Simulation summary

LAK on r2SCAN geometries run on amorphous oxide of In and Ga in the atomic ratio 1:2, Ga atom (neighbours O at 1.85, 1.87, 1.93 and 2.02 Å; H at 1.72 Å; nearest metal Ga at 2.89 Å; 1.72 Å from the defect) at interstitial H (charge -1; as H on metal; nearest metals Ga at 1.7 Å, In at 1.9 Å, Ga at 3.0 Å, Ga at 3.3 Å and In at 3.3 Å) (remark: such values missed their lab check; a learned potential made the glass; usually not the lowest form at this charge) finished: quadrupole coupling C_Q of ⁷¹Ga = -11.6 MHz, field-gradient asymmetry η = 0.10
transition-state theory on r2SCAN+rVV10 run on AlN(10-10), with one NH2 on each top Al and one H on each top N, reaction N-AlCl2* + NH2 → N-AlCl(NH2)* + Cl (ligand's substitution by a radical; following N-H* + AlCl3 → N-AlCl2* + HCl; the grafted Al is bonded to one N and two NH2 of the surface), 0.93 nm² cell (remark: not checked against measurements; a barrierless path may exist; the products lie above the transition state) finished: log10 of the rate of crossing the barrier in s⁻¹ (from the gas at 1 Torr, per free site, 100 °C) = -1.4, log10 of the rate of crossing the barrier in s⁻¹ (from the gas at 1 Torr, per free site, 200 °C) = -0.5, log10 of the rate of crossing the barrier in s⁻¹ (from the gas at 1 Torr, per free site, 300 °C) = 0.1, log10 of the rate of crossing the barrier in s⁻¹ (from the gas at 1 Torr, per free site, 400 °C) = 0.6, log10 of the rate constant of crossing the barrier in s⁻¹ (from the adsorbed state, 100 °C) = 4.5, log10 of the rate constant of crossing the barrier in s⁻¹ (from the adsorbed state, 200 °C) = 5.9
rev-vdW-DF2 run on reaction CH₃CCCCH₂* → CH₃CC* + CH₂C* on Al/Rh-terminated RhAl(110) precovered with 4.9 AlCl per nm², 1.01 nm² surface supercell (remark: this method missed its lab check on clean surfaces' barriers) finished: reverse activation barrier from the separately adsorbed products = 1.12 eV, energy of the transition state less that on the clean surface, both relative to the gas = 0.73 eV
PBEsol at r2SCAN's lattice run on monoclinic HfO2 (P21/c), C on O's site next to Sc on Hf's site, charge +1, at a 3-fold site of O, C1 symmetry (remark: the ground state's spin is unsure) finished: bond length C-O (at the defect) = 1.309 Å
DFT-r2SCAN run on elemental silicon (Si), Pt_{Si}–B_{Si} pair, total magnetic moment 0 μB for q = +1 and 1 μB for q = 0 (remark: such barriers missed their lab check, and real ones can be far lower) finished: Marcus capture barrier (electron capture at charge +1) = 1.25 eV, classical capture barrier from the configuration-coordinate curves (hole capture at charge 0) = 0.05 eV, Marcus capture barrier (hole capture at charge 0) = 0.03 eV
HISS run on anatase (titania), vanadium incorporated on the titanium sublattice, total magnetic moment 1 μB for q = 0 and 2 μB for q = -1 finished: mass-weighted displacement ΔQ between the charge states (0/-1) = 1.53 amu^½ Å, largest displacement of an atom between the charge states (0/-1) = 0.12 Å
DFT-PBEsol run on migration of Hf atoms through the bulk ruthenium lattice (remark: the same calculation in r2SCAN missed its lab check) finished: migration barrier of the pair of substitutional Hf and a vacancy on Ru sites = 2.42 eV
ωB97M-V/SMD//B3LYP-D4 run on the third transition state in the aqueous cleavage of the Si-N bond of Si(NH2)F2-N(SiH3)2 (a cluster model of silicon nitride) by OH⁻ with N(CH3)4⁺, 3 further explicit waters, etchant at 1 mol/L, its parts already together, associative path; at this point: H transfer finished: Si-N Wiberg bond order (bond to the leaving group) = 0.42, intrinsic atomic orbital charge on the central Si = 1.85 e, intrinsic atomic orbital charge on the leaving N = -1.19 e
DFT-HSE06 run on an interstitial N2 molecule in amorphous In-Ga-Zn oxide (In:Ga:Zn = 2:2:1) (remark: a learned potential made the glass; not checked against measurements; a lower hop is often missed; one hop doesn't show how mobile it is; the sites that gave a value needn't be typical) finished: standard deviation over sites beside voids of the lowest single-hop barrier (charge 0, N2 moves to another place) = 0.54 eV
DFT-HSE06 run on hexagonal lanthanum(III) oxide (#164), Si_{La}, total magnetic moment 0 μB for q = +1 and 1 μB for q = 0 (remark: one charge is never the lowest (negative U); depends on the cell's size; the host also self-traps holes; such energies were too low in their lab check) finished: vertical emission energy if radiative (hole capture at charge 0) = 3.66 eV
optB88-vdW//rev-vdW-DF2 run on CH₃CHCH₂ adsorbed on the Pt(111) surface (remark: the same calculation in rev-vdW-DF2 missed its lab check on binding energies) finished: harmonic free energy of adsorption at 10 Pa (200 °C) = -0.14 eV, harmonic free energy of adsorption at 10 Pa (300 °C) = 0.13 eV, harmonic free energy of adsorption at 10 Pa (400 °C) = 0.40 eV
r2SCAN+rVV10 run on Ir/Zr(0001) (single adatom, B step, triangular microfacet) (remark: the slab's magnetism may be an artefact) finished: energy at the step's foot relative to the terrace = -0.705 eV
DFT-r2SCAN run on O vacancy near the Al₂O₃/As-terminated In₀.₅Ga₀.₅As(001) interface, d = 1.8 Å from interface 1 (upper As-terminated In₀.₅Ga₀.₅As(001)/a-Al₂O₃ interface) into amorphous Al₂O₃, coordinated by 4 Al (remark: one site in one model; one charge is only metastable; the glass itself may hold the carrier; the same calculation in HSE06 missed its lab check) finished: transition level above valence band of In0.5Ga0.5As (0/-1) = 0.98 eV, transition level above valence band of In0.5Ga0.5As (0/-2) = 0.88 eV, transition level above valence band of In0.5Ga0.5As (-1/-2) = 0.78 eV
harmonic transition-state theory on optB88-vdW//rev-vdW-DF2 run on AlCl₃* → AlCl₂* + Cl* on Al/Sc-terminated Al₃Sc(111) with 2.5 Me-amd per nm², 2.03 nm² cell, Me-amd: N,N'-dimethylacetamidinate (remark: the same calculation in rev-vdW-DF2 missed its lab check on clean surfaces' barriers; the layer rearranges into a higher form than its reference, and a lower one may exist; the saddle has no imaginary mode on a rigid slab; may be too fast, as any rise to the separated fragments isn't counted) finished: log10 of the forward rate constant in s⁻¹ (200 °C) = 8.1, log10 of the forward rate constant in s⁻¹ (300 °C) = 8.9, log10 of the forward rate constant in s⁻¹ (400 °C) = 9.5
DFT-r2SCAN run on amorphous oxide of Ga and Zn in the atomic ratio 1:5, Zn atom (bonded to 4 O; 2.33 Å from the defect) at interstitial H (charge -1; as a hydroxyl; nearest metals Zn at 2.2 Å, Zn at 2.3 Å, Zn at 2.3 Å, Zn at 2.4 Å and Zn at 2.5 Å) (remark: not checked against measurements; a learned potential made the glass; it may ionize in a larger cell; metals trap two of the electrons, and in HSE06 such forms are almost never as stable as charge +1; without the cell's charged background, about 0.2 eV higher per unit of positive charge; with the core hole its sign may differ) finished: initial-state Zn 1s binding-energy shift (relative to its element's mean in the defect-free film) = -0.08 eV, initial-state Zn 1s binding-energy shift (relative to the same atom without the defect) = 0.38 eV
B2GP-PLYP-D3(BJ)//ωB97X-D3(BJ) run on gas-phase dissociation BMe2(NiPr2) → BMe2 + NiPr2 (remark: not checked against measurements) finished: bond dissociation energy at 0 K = 5.06 eV
harmonic transition-state theory on rev-vdW-DF2 run on SiH₄* → SiH₃* + H*, Ni/Si-terminated NiSi(111), 1.3 iPr-amd nm⁻² precoverage, 1.54 nm² cell, iPr-amd: N,N'-diisopropylacetamidinate (remark: this method missed its lab check on clean surfaces' barriers; no saddle was found on the path) finished: log10 of the backward rate constant in s⁻¹ (300 °C, per site at unit coverages) = 2.9
vdW-DF2 run on Cl₂ on the unpassivated, Ti-terminated (111) surface of TiN, coverage 1.08 per nm², reacted: split into 2 × Cl (on Ti), 1 Cl-Cl bond opened (remark: the same calculation in r2SCAN+rVV10 missed its lab check) finished: reactive adsorption energy from the gas (negative if exothermic) = -7.56 eV
HSE06 on r2SCAN geometries run on amorphous InGaZnO_x (In/Ga/Zn molar ratio 5/1/6), O atom (bonded to 1 In, 1 Ga and 2 Zn; 2.98 Å from the defect) at an O vacancy (charge 0; the missing O was bonded to 4 Zn; nearest metals Zn at 1.6 Å, Zn at 1.6 Å, Zn at 1.7 Å, Zn at 2.1 Å and Ga at 3.5 Å) (remark: such values missed their lab check; a learned potential made the glass) finished: quadrupole coupling C_Q of ¹⁷O = 2.15 MHz
PBE0-D3(BJ)//ωB97X-D3(BJ) run on the gas-phase abstraction Nb((CH3)3CN)(N(CH3)2)3 + CH3 → Nb((CH3)3CN)(CH3NCH2)(N(CH3)2)2 + CH4 (remark: the same calculation in ωB97M-V missed its lab check on activation energies) finished: activation enthalpy at 298 K (from separated reactants, doublet path) = 16.3 kJ/mol
PBE0-D3(BJ)//ωB97X-D3(BJ) run on gas-phase formation of SiHI₂OOH and H₂ from SiH₂I₂ and H₂O₂ by protonolysis finished: reaction enthalpy at 298 K = -70.5 kJ/mol
LAK on r2SCAN geometries run on amorphous In-Ga-Zn oxide (In:Ga:Zn = 1:4:1), Ga atom (neighbours O at 1.89, 1.94, 2.04 and 2.06 Å; H at 1.59 Å; nearest metal Ga at 3.06 Å; 1.59 Å from the defect) at an O vacancy holding one H (charge +1; as H on metal; the missing O was bonded to 1 In and 2 Ga; nearest metals Ga at 2.0 Å, In at 2.1 Å, Ga at 2.2 Å, Ga at 3.1 Å and In at 3.6 Å) (remark: such values missed their lab check; a learned potential made the glass) finished: quadrupole coupling C_Q of ⁷¹Ga = -23.4 MHz, field-gradient asymmetry η = 0.89
r2SCAN-D4/SMD//B3LYP-D4 with 12 explicit outer waters run on reaction [Pb(C₂H₇NO)(H₂O)₃]²⁺ ⇌ [Pb(C₂H₇NO)(OH)(H₂O)]⁺ + H₂O + H⁺ in aqueous solution, ligand, in any protonation state: ethanolamine (remark: the same calculation in ωB97M-V/SMD missed its lab check; the method's mean absolute error on like measurements is 2.6 log units; a structure keeps a stray imaginary mode) finished: pKa at 25 °C = 4.1
HSE06-D3(BJ)//r2SCAN+rVV10 with a ωB97M-V cluster correction run on Ge(100)-(2×1), with one OH and one H on each dimer, and every OH on the same side of the row, etch step (*Ge)2(*GeH)Ge(OH) + HCl(g) → (*Ge)2GeCl(OH) + *GeH2 (HCl breaking the Ge-Ge dimer bond), at the Ge that starts bonded to O at 1.80, Ge at 2.44, Ge at 2.45 and Ge at 2.51 Å, whose 2.51 Å bond breaks, 1.28 nm² cell (remark: not checked against measurements) finished: reaction energy (from the separated reactants to the product) = -0.72 eV